DFT results

## rhombohedral ordered In0.5Ga0.5N (R3m), -1.5% uniaxial strain along [0001]
MACE-MPA-0 (machine-learned potential) results
volume: 13.7 Å³ per atom